Computed values

r²SCAN gives CdTe(001) contacted by W2B an interface energy of 1.69 J/m². r2SCAN+rVV10 gives LaBO3(011) [Pnma] with an AuSn4(001) [Ccce] overlayer (remark: this method failed a lab check: work of separation) an interfacial work of separation of 0.40 J/m². a dielectric-dependent hybrid + SOC predicts that the junction between KTaO3 and SrTiO3 (substrate: KTaO3(001)) (remark: this method failed a lab check: barrier for electrons) has a conduction band offset of the second layer with respect to the first layer of -0.002 eV. r2SCAN with HSE06 band edges predicts that WNi4 on GaN(0001) (remark: this method failed its lab check) has an Ec − EF at the interface of 0.93 eV and an EF − Ev at the interface of 2.22 eV. r²SCAN gives Si(111) contacted by TiSi2, with Er segregated at the interface an interface energy of 0.95 J/m². r²SCAN predicts that BiW on amorphous HfO2 (remark: a learned potential made the glass) has an electrode work function (WF) after interface cleavage of 4.036 eV and a work of separation with slabs frozen at the interface geometry of 0.211 J/m². a dielectric-dependent hybrid + SOC predicts that the junction between PbTiO3 and AgSbO3 (substrate: AgSbO3(001)) has a valence band offset of the first layer with respect to the second layer of 0.576 eV, a calculated band gap of the first layer of 2.404 eV and a calculated band gap of the second layer of 1.001 eV. r2SCAN+rVV10 predicts that AlN(11-20) [P6_3mc] with a LaRh2(110) [Fd-3m] overlayer has a shortest nearest-neighbor distance across the interface of 2.14 angstrom and a potential step due to the interface dipole of -0.41 eV. r2SCAN+rVV10 with HSE06 band edges gives AlB2(0001) [P6/mmm] on a Ga4GeO8(20-1) [C2/m] substrate (remark: this method failed a lab check: a barrier's change between two metals on one substrate) an Ec − EF at the interface of -0.36 eV and an EF − Ev at the interface of 4.60 eV. r2SCAN+rVV10 predicts that C2/m Al2O3(100) on P42/mnm MgF2(100) has an interfacial work of separation of 1.00 J/m², a shortest nearest-neighbor distance across the interface of 1.84 angstrom and a potential step due to the interface dipole of -1.06 eV. r2SCAN with HSE06 band edges gives PdZn on β-Ga2O3(100) (remark: this method failed its lab check) an Ec − EF at the interface of 0.64 eV and an EF − Ev at the interface of 3.55 eV. r²SCAN gives Ti3AlC2 on 6H-SiC(000-1) an interface energy of -1.76 J/m². r²SCAN gives N-terminated diamond(111) contacted by V2B3 an interface energy of 4.17 J/m². r2SCAN with HSE06 band edges predicts that Ge(111) contacted by V3Pd (remark: this method failed its lab check) has an Ec − EF at the interface of 0.28 eV and an EF − Ev at the interface of 0.38 eV. r2SCAN+rVV10 gives P63/mcm Zr5Si3(0001) on P-6m2 InSe(0001) a shortest nearest-neighbor distance across the interface of 2.61 angstrom and a potential step due to the interface dipole of -2.14 eV. dielectric-dependent PBE0 gives the GaN/a-Ge0.9Al0.1O1.95 interface (remark: a learned potential made the glass) a calculated insulator band gap of 6.754 eV. r2SCAN+rVV10 with HSE06 band edges gives a W(110) coating on HfSiO4(100) (zircon structure) an Ec − EF at the interface of 2.53 eV. HSE06 + SOC gives the junction between In0.9375Ga0.0625As0.1875P0.8125 and In0.6875Al0.3125As0.6875P0.3125 (substrate: InP(001)) a conduction band offset of the second layer with respect to the first layer of 0.185 eV, a valence band offset of the first layer with respect to the second layer of -0.069 eV, a calculated band gap of the first layer of 1.192 eV and a calculated band gap of the second layer of 1.308 eV. r2SCAN with HSE06 band edges predicts that 3C-SiC(110) contacted by Ru2B3 (remark: this method failed its lab check) has an Ec − EF at the interface of 0.63 eV and an EF − Ev at the interface of 1.59 eV. dielectric-dependent PBE0 gives amorphous Nb0.8Si0.2O2.06N0.23 on GaN (remark: a learned potential made the glass) a calculated insulator band gap of 4.842 eV. r2SCAN+rVV10 gives F-43m InSb(110) on P-4m2 HgCdTe2(100) [zincblende (110)], fit 4 (remark: this method missed its lab check) a valence band offset of the film with respect to the substrate of 0.40 eV and a conduction band offset of the film with respect to the substrate of 0.23 eV. r2SCAN with HSE06 band edges predicts that GaN(0001) contacted by TiSb (remark: this method failed its lab check) has an Ec − EF at the interface of 1.02 eV and an EF − Ev at the interface of 2.14 eV. r2SCAN+rVV10 with HSE06 band edges predicts that Ccce AuSn4(001) on P42/m La2Pd2O5(100) (remark: this method failed a lab check: a barrier's change between two metals on one substrate) has an Ec − EF at the interface of 0.58 eV and an EF − Ev at the interface of 2.28 eV. r²SCAN predicts that the GaAs/a-Hf0.8Al0.2O1.9 interface (remark: a learned potential made the glass; this method failed its lab check) has a density of the dielectric of 7.823 g/cm^3 and a gate dielectric optical permittivity ε_opt of 3.777.